Computed values

DD-RSH-CAM gives Ca on In's site in ZnInGaO4 (R3m) a displacement of Ca from the lattice site in charge state +1 of 0.08 Å.
r2SCAN predicts that interstitial Co (Co_{i}) diffusion in RuSi (Pm-3m, no. 221) (remark: not checked against measurements) has a migration energy for three-dimensional diffusion of 0.33 eV and a highest saddle-point energy along the Co diffusion path relative to bulk Co of 6.15 eV.
r2SCAN gives the Sn_{Hf}–S_{O} center in m-HfO2 (q = 0, 3-fold coordinated O site, host O–Hf bond lengths 2.04–2.14 Å) (remark: such values missed their lab check) an initial-state shift in O 1s core-electron binding energy (ΔCEBE) from its perfect-crystal value, for a single atom 5.0 Å from the defect center of -0.15 eV and an initial-state shift in O 1s core-electron binding energy (ΔCEBE) from its perfect-crystal value, for a single atom 5.3 Å from the defect center of 0.16 eV.
RPBE on rescaled r²SCAN geometries predicts that interstitial P (P_{i}) diffusion in NiSi (Pnma, no. 62) (host Si pushed off its site and replaced by P in the relaxed initial state) (remark: not checked against measurements; the lowest interstitial has a host atom off its site, which may take a high barrier to reach; in the undisturbed crystal it would dissolve less, bind to vacancies much more strongly and perhaps move faster; reaching this path from the most stable site may cost more) has an Em along [010] (no ZPE) of 1.45 eV and an activation energy for migration parallel to [010] including r2SCAN zero-point energy of 1.44 eV.
rev-vdW-DF2 predicts that Al(CH3)2* on Al/Ir-terminated IrAl(110) with Ir* preadsorbed at 15.6 nm⁻² (1.02 nm² surface supercell) (remark: an adsorbed state may be short-lived) has an adsorbate net charge from Bader charge analysis of 1.16 e, an adsorbate-induced work function change of -0.61 eV and a wavenumber of the stiffest harmonic adsorbate mode of 3020 cm⁻¹.
HSE06 gives a C dangling bond (backed by three Si, a C adatom over a second-layer C) with added NH2 near the interface of SiO2 on the polar faces of 4H-SiC (0.4 Å into the amorphous SiO2 from interface 1, the Si face (0001) of 4H-SiC against SiO2) (remark: one site in one model; the site was built around H, so may be tight; a lower structure may be missing; its depth differs with its charge; not checked against measurements) a binding energy with respect to a gas-phase NH2 radical, positive when bound, with charge q = 0 before and after of 3.70 eV and a binding energy (positive if bound) relative to a free NH2 radical (Fermi level at the CBM of 4H-SiC) of 3.70 eV.
r²SCAN+rVV10 gives a C atom (in C6H8N, which has no bond to the surface; bonded to 2 C and N) of reacted aniline (turned into C6H8N (with H from the slab, with no bond to the surface)) on hydroxylated α-Al2O3(0001) surface with 5.1 terminal and 5.1 bridging OH groups per nm² (adsorbed at a surface density of 0.73 × 10¹⁴ per cm²) (remark: other products may be lower) an interatomic distance between bonded C atoms of 1.39 Å, a carbon–nitrogen bond length of 1.45 Å and a height along the surface normal, measured from the adsorbate-free slab's topmost heavy atom of 2.3 Å.
HSE06 (partly with r²SCAN force constants) + T-matrix gives Cl_{As} in cubic AsB (neutral defect with 2 unpaired electrons) (remark: not checked against measurements; leaves out scattering by the defect's spin or reorientation; from a small supercell, whose images affect the defect strongly) a lowest resonance frequency of phonon scattering from scattering phase shifts, sharp and broad resonances alike of 3.6 THz.
RPBE ΔSCF on r²SCAN+rVV10 geometries gives a Cl atom (bonded to Ge; 4.0 Å above the adsorbate-free surface's top heavy atom) of intact adsorbed GeCl4 on (111) surface of iridium with 25% of its fcc hollows occupied by oxygen in a 2×2 superstructure (adsorbed at a surface density of 0.98 × 10¹⁴ per cm²) (remark: its lab check passed, but had no case like this; at best metastable, as a reacted form is lower) a binding energy of the Cl 2p3/2 photoemission line (zero at the Fermi level, calibrated using one measured line) of 198.08 eV.
PBEsol on r²SCAN geometries gives Cr_{Mo} in MoP (P-6m2, no. 187) (remark: not checked against measurements) a dissolution energy of Cr with elemental bulk Cr and Mo as reference states of 0.55 eV.
r2SCAN predicts that Os migration by the vacancy mechanism in TiB2 (P6/mmm) (on Ti's site, paired with a vacancy of Ti) has a Bader charge of Os in the lowest-energy configuration of 0.23 e, an Os magnetic moment in the lowest-energy configuration of 0 μ_B, a ΔV_rel (ground state) of -3.2 Å3, a d_min(Os-B) in the lowest-energy configuration of 2.35 Å and a d_min(Os-Ti) in the lowest-energy configuration of 3.01 Å.
PBEsol gives Ru (Fm-3m) (in compression along [100], other stresses relaxed) a true compressive stress at 0.8% compression of 2.76 GPa, a true compressive stress at 2% compression of 7.05 GPa, a true compressive stress at 4% compression of 15.2 GPa, a true compressive stress at 6% compression of 24.3 GPa and a true compressive stress at 8% compression of 33.4 GPa.
ωB97M-V/SMD//B3LYP-D4 gives the first transition state for Ga–N bond cleavage in GaCl2(H2O)-NHGa(OH)2(H2O) (GaN cluster model) by H3PO4 in water (3 further explicit waters, etchant at 1 mol/L, a path on which the metal first binds the new group; at this point: Ga-O forms) a Ga-N Wiberg bond order (bond to the leaving group) of 0.55, an IAO net charge q(Ga) of the central atom of 1.02 e, an intrinsic atomic orbital (IAO) charge of the departing nitrogen of -0.93 e and a Ga-O WBO (bond being formed) of 0.16.
ωB97X-D3(BJ) gives gaseous LaCp2(SiH3)⁺ (doublet, rearranged, cation of: bis(cyclopentadienyl)(silyl)lanthanum) a Hirshfeld charge on La of 0.77 e and a Hirshfeld Nα − Nβ for the La atom of 0.14.
r2SCAN gives interstitial H at the C54-TiSi2(001)/N-terminated TiN(111) coincidence interface (1 solute atom/1.38 nm², supercell matching 7:19 surface cells, rotation θ = 4.2°, ε(TiN) = -3.1%, -3.6%, with a < b < c) (remark: not checked against measurements; an idealized interface, with no sites tried inside the TiN) a segregation energy at the most stable site, relative to an interstitial site in bulk TiSi2 (negative = favourable) of -0.42 eV.
r2SCAN gives interstitial Cl in zinc-blende InP (F-43m) (in the lowest form on its migration path) (remark: this method missed its lab check) a relaxation volume in charge state -1 with the Fermi level at the valence band maximum of 25.0 Å3 and a defect relaxation volume in charge state -1 at EF = E_CBM of 11.3 Å3.
optB88-vdW//rev-vdW-DF2 predicts that SiH3 adsorbed on Si-terminated PtSi(011) (axes b < a < c) precovered with 4.4 PF3 per nm² (1.58 nm² cell) (remark: the same calculation in rev-vdW-DF2 missed its lab check on clean surfaces; the layer rearranges into a lower form than its reference; an adsorbed state may be short-lived; the search may have missed a lower arrangement of the layer) has a formation energy relative to SiH4(g) and H2(g) of -0.85 eV and a coverage-induced change in adsorption energy from the clean surface (positive if weaker) of 0.05 eV.
CCSD(T)//ωB97X-D3(BJ) gives the gas-phase dissociative ionization e⁻ + SiF3(NEt2) → SiF3 + NEt2⁺ (rearranged) + 2 e⁻ (remark: not checked against measurements) a thermodynamic threshold energy at 0 K of 9.70 eV.
rev-vdW-DF2 predicts that an ordered monolayer of the phosphonic acid C11H23O3P (R-PO(OH)2 → RPO3H* + H*, R = undec-10-enyl, H* on a surface anion) on clean wz-ZnO(10-10) surface (grafting density 2.98 molecules/nm², 1 per simulation cell) (remark: this kind of calculation missed its lab check) has a SAM thickness (uncoated surface's top atom to molecules' top atom, H atoms excluded) of 11.3 Å.
BEEF-vdW + harmonic transition-state theory on rescaled rev-vdW-DF2 geometries and vibrations predicts that hydrogen in-diffusion at the ferromagnetic nickel(111) surface (at 10.5 H nm⁻² (5 in the cell), for the most weakly bound adatom with the others left on the surface: lowest-energy surface site → lowest-energy site down to 2.15 Å, tunneling ignored) (remark: not checked against measurements) has a base-10 logarithm of the rate constant in s⁻¹ at 200 °C of 4.4, a base-10 logarithm of the rate constant in s⁻¹ at 300 °C of 5.9 and a base-10 logarithm of the rate constant in s⁻¹ at 400 °C of 7.0.
LC-ωPBE-D3(BJ)/SMD//B3LYP-D4 gives Si(OH)2F–OSiH3 + H2O (aqueous Si–O cleavage, SiO2 cluster model) (associative path, 1 extra explicit water, pure water) (remark: this method missed its lab check; in ωB97M-V/SMD it lies below a neighboring minimum, so is no barrier from that side) a Gibbs free energy of TS3 (Si-O bond cleavage) relative to the separated reactants at 25 °C of 52.7 kJ mol⁻¹.
DD-PBE0 on HSE06 geometries gives Ag_{Al} in wurtzite AlN (P6_3mc, no. 186) (charge 0, spin 1, about C1 symmetry, nucleus: Ag with 4 N at 2.12 to 2.17 Å, part of the defect, 2.17 Å from the atom with the most spin) (remark: transition-metal guests' couplings missed their lab check; the orbital term is left out, and may be large) an anisotropic ¹⁰⁷Ag hyperfine constant b (A∥ = a + 2b) of 6.63 MHz.
ωB97X-D3(BJ) predicts that the gas-phase ligand-exchange reaction (C5H5)Mo(CO)2(C3H5) + AlH(CH3)2 → (C5H5)Mo(CO)2H + Al(CH2CHCH2)(CH3)2 has a TS entropy at 298 K and 1 bar relative to separated reactants (singlet pathway, step 1 of 2) of -183.9 J/(mol K) and a ZPE(TS) − ΣZPE(separated reactants) for step 1 of 2 on the singlet path of 3.3 kJ mol⁻¹.
r²SCAN with half a core hole predicts that an O atom (of a hydroxyl; neighbours In at 2.24 Å (which has 6 O), In at 2.40 Å (6 O), In at 2.47 Å (6 O); H at 0.977 Å; 0.98 Å from the defect) at interstitial H (charge +1; as a hydroxyl; nearest metals In at 2.4 Å, In at 2.6 Å, In at 2.6 Å, In at 2.8 Å and In at 2.9 Å) in indium gallium oxide (amorphous, 3 In per 1 Ga) (remark: such values missed their lab check; a learned potential made the glass) has an O K-edge XANES onset shift (same atom, with defect minus without) of 1.86 eV and a ΔE_centroid (O K-edge XAS, relative to the same atom without the defect) of 1.40 eV.
r2SCAN gives W_{Si} in diamond cubic Si (defect charge -1, spin magnetic moment 1 μB) (remark: sensitive to a small gap between the defect's levels) a W–Si stretching force constant for the 4 nearest Si neighbors of 11.1 eV/Å².
optB88-vdW//rev-vdW-DF2 gives the reaction Al(C2H5)(acac)* → Al(acac)* + C2H5* on Al-terminated Ni2Al3(10-11) (acac: acetylacetonate) (remark: this method puts whole depositions too far uphill) a ΔE of reaction with adsorbates at infinite separation of 0.27 eV.
r²SCAN on HSE06 geometries predicts that the P_{N}–Cd_{Ga} center in wurtzite GaN (P6_3mc, no. 186) (charge 0, spin 1/2, about Cs symmetry, nucleus: Ga with 3 N at 1.92 to 1.93 Å and 1 P at 2.23 Å, 2.23 Å from the atom with the most spin) (remark: the isotropic part lacks core polarization; in a test radical the isotropic part was over 25% off the all-electron value) has an isotropic hf interaction constant a of ⁶⁹Ga of -49.9 MHz and a ⁶⁹Ga anisotropic hyperfine parameter b (A∥ = a + 2b) of 1.56 MHz.
r²SCAN ΔSCF on r²SCAN+rVV10 geometries predicts that a C atom (in C6H15NSi; bonded to 3 H and C; one of 4 alike) of reacted SiH3(NiPr2) (split into C6H15NSi (on Co) and 2 × H (on Co)) on adsorbate-free Co(0001) (adsorbed at a surface density of 1.19 × 10¹⁴ per cm²) (remark: not checked against measurements; other products may be lower; the hole is probably overscreened in this small cell; a charge-transfer final state, so the main line may lie higher) has an EB(C 1s) + Φ(adsorbate-free surface) − EB(C 1s, C bonded to 3 H and C in SiH3(NiPr2) gas) of 0.03 eV.
r2SCAN gives N on Ge's site next to Si on Ge's site in diamond-cubic Ge (Fd-3m) (at the measured lattice, charge -1, Cs symmetry) a N–Si bond length at the defect (64-site supercell, single k-point) of 1.772 Å and a total magnetic moment (spin contribution) of 0 μ_B.
r²SCAN+rVV10 gives Y_{Zn} in ordered Mg0.5Zn0.5Se (P-4m2, no. 115) (alloy with ordered site occupancies) a Q_Bader(Y), q = +1 of 1.95 e.
RPBE gives a 6-atom Mn cluster on bare C54-TiSi2(001) (unreacted with the surface) (remark: the same calculation in r2SCAN+rVV10 missed its lab check; rests on an intact structure that is metastable against reacting with the surface; the thin slab distorts; the surface is metastable, as it has a lower form) a flat-lying to heaped or upright conversion energy of 0.24 eV.
r2SCAN gives an In atom (bonded to 5 O; 3.65 Å from the defect) at an O vacancy holding one H (charge -1; as H on metal; the missing O was bonded to 3 In; nearest metals In at 1.8 Å, In at 2.2 Å, In at 2.2 Å, In at 2.9 Å and In at 3.6 Å) in amorphous 10:1:1 indium-gallium-zinc oxide (remark: not checked against measurements; a learned potential made the glass; it may ionize in a larger cell; metals trap two of the electrons, and in HSE06 such forms are almost never as stable as charge +1; without the cell's charged background, about 0.2 eV higher per unit of positive charge; with the core hole its sign may differ) an initial-state indium 1s core-electron binding energy minus its mean value in the film without defects of 0.07 eV and an In 1s BE shift (initial state only, same atom, defective minus pristine) of -0.05 eV.